According to harmonic transition-state theory on optB88-vdW//rev-vdW-DF2, the elementary step CHNH2* + * → CNH2* + H* on Ru(10-15) (remark: the same calculation in rev-vdW-DF2 missed its lab check on barriers) has a log10(k_f/s⁻¹) at 200 °C of 10.4, a log10(k_f/s⁻¹) at 300 °C of 10.8, a log10(k_f/s⁻¹) at 400 °C of 11.2 and a log10 of the reverse rate constant in s⁻¹ at 300 °C, per site at unit coverages of 5.4.

According to harmonic transition-state theory on optB88-vdW//rev-vdW-DF2, the reaction BHF* → BH* + F* on Mo(321) (remark: the same calculation in rev-vdW-DF2 missed its lab check on barriers) has a log10(k_f/s⁻¹) at 200 °C of 9.6, a log10(k_f/s⁻¹) at 300 °C of 10.2, a log10(k_f/s⁻¹) at 400 °C of 10.6 and a log10 of the reverse rate constant in s⁻¹ at 300 °C, per site at unit coverages of 2.7.